| formula | symmetry | case | functional | remark | γ_surf [J/m^2] |
|---|---|---|---|---|---|
| Si3CGe2 (11-20) | P3m1, No. 156 | 7.3 Å thin film | PET-MAD-S 1.6 (machine-learned potential) | - | 0.80 |
| Ni2GeSi (001) | P2_1/m, No. 11 | 5.7 Å thin film | MACE-MPA-0 (machine-learned potential) | - | 1.29 |
| Sc2In2AlN5 (100) | C2/m, No. 12 | 4.6 Å thin film | DFT-PBEsol | - | 2.48 |
| CaFe2P2 (101) | I4/mmm, No. 139 | 7.1 Å thin film | vdW-DF | doubtful: it includes the strain energy of another functional's geometry | 1.62 |
| Ca2Bi (100) | I4/mmm, No. 139 | 12.1 Å thin film | PW91 | doubtful: it includes the strain energy of another functional's geometry | 0.60 |
| CuBiOTe | P4/nmm | (100) surface, 6.0 Å film | DFT-PBEsol | - | 0.49 |
| rock-salt LaSe (110) | Fm-3m, No. 225 | 4.3 Å thin film | MACE-MPA-0 (machine-learned potential) | - | 0.83 |
| HfNbN2 (001) | Pmmn, No. 59 | 10.5 Å thin film | PET-OMAD-S (machine-learned potential) | - | 2.01 |
| marcasite-type CuSe2 (100) | - | 7.6 Å thin film | PET-OMat-S (machine-learned potential) | - | 0.41 |
| BiAs | C2/m | (100) surface, 7.2 Å film | PET-OMAD-S (machine-learned potential) | - | 0.23 |
| Hf2N2O (101) | I4/mmm, No. 139 | 3.7 Å thin film | DFT-PBEsol | - | 1.08 |
| HgCd2ZnO4 | P3m1 | (11-20) surface, 3.5 Å film | SevenNet-0 (machine-learned potential) | - | 0.31 |
| BiSbSeTe2 | Cm | (010) surface, 4.2 Å film | PBE+D3 | doubtful: it includes the strain energy of another functional's geometry | 0.46 |
| cassiterite (SnO2) | - | (001) facet, 8.0 Å thin film | SevenNet-0+D3(BJ) (machine-learned potential) | - | 2.03 |
| NbWMo | Fmm2 | (010) surface, 4.5 Å film | DFT (LDA) | - | 3.08 |
| cubic ZrN (110) | - | 9.7 Å thin film | DFT-PBE | doubtful: it includes the strain energy of another functional's geometry | 2.56 |